First-principles data

| Crystal | Case | Functional | Remark | Result |
|---|---|---|---|---|
| (-111) surface of monoclinic HfO<sub>2</sub>, hydroxylated with 2.3 terminal and 2.3 bridging OH per nm² | reaction O-H* + O-ZrCl3* → (O)2ZrCl2* + HCl (later ligand exchange; following O-H* + ZrCl4 → O-ZrCl3* + HCl; the grafted Zr is bonded to two O and one OH of the surface), cell area 1.31 nm² | transition-state theory on HSE06-D3(BJ)//r2SCAN+rVV10 | r2SCAN+rVV10 missed its lab check on barriers; a lower path may exist; the products lie above the transition state | log10 of the barrier-crossing rate constant (k in s⁻¹) at 100 °C -8.0; log10 of the barrier-crossing rate constant (k in s⁻¹) at 200 °C -3.5; log10 of the barrier-crossing rate constant (k in s⁻¹) at 300 °C -0.5; log10 of the barrier-crossing rate constant (k in s⁻¹) at 400 °C 1.6 |
| (0001)-oriented β-Si<sub>3</sub>N<sub>4</sub> covered by NH<sub>2</sub> and NH species at respective areal densities of 6.0 and 6.0 per nm² | etch step (*N)2(*NH)SiH + HF(g) → (*N)2(*NH)SiF + H2(g) (HF replacing H), cell area 1.50 nm² | transition-state theory on HSE06-D3(BJ)//r2SCAN+rVV10 with a CCSD(T) cluster correction | r2SCAN+rVV10 missed its lab check on barriers | log10 of the rate constant in s⁻¹ for passage from the adsorbed state through the TS at 25 °C -21.1; log10 of the rate constant in s⁻¹ for passage from the adsorbed state through the TS at 250 °C -6.4; log10 of the rate constant in s⁻¹ for passage from the adsorbed state through the TS at 600 °C 1.4 |
| otherwise H-terminated Si(001)-(2×1) | reaction Ga(CH3)2* + H* → GaCH3* + CH4(g) (elimination from an adsorbed fragment; the group's CH3 leaves with the other site's H) at the two atoms of one dimer (Ge-Ga(CH3)2 and Ge-H), cell area 2.36 nm² | transition-state theory on r2SCAN+rVV10 | not checked against measurements | log10 of the barrier-crossing rate constant (k in s⁻¹) at 400 °C 0.1; log10 of the barrier-crossing rate constant (k in s⁻¹) at 600 °C 2.9; log10 of the barrier-crossing rate constant (k in s⁻¹) at 800 °C 4.7; log10 of the barrier-crossing rate constant (k in s⁻¹) at 1000 °C 5.9 |
| α-cristobalite SiO<sub>2</sub>(101) with a surface OCH<sub>3</sub> density of 4.9 nm⁻² | etch step (*O)3Si(OCH3) + HF(g) + HF(g) → (*O)3SiF + CH3OH(g) + HF(g) (HF replacing OCH3, with a second HF as the proton's relay), cell area 1.63 nm² | transition-state theory on r2SCAN+rVV10 | this method missed its lab check on barriers | log10 of the rate constant in s⁻¹ for passage from the adsorbed state through the TS at 25 °C -3.8; log10 of the rate constant in s⁻¹ for passage from the adsorbed state through the TS at 250 °C 2.3; log10 of the rate constant in s⁻¹ for passage from the adsorbed state through the TS at 600 °C 5.5 |